Formula	Space group	Functional	Lowest q = 0 optical phonon frequency ν_opt (minus sign if imaginary) [cm⁻¹]
Ga3Al2BAs6	P3m1	PET-OMat-S (machine-learned potential)	39.89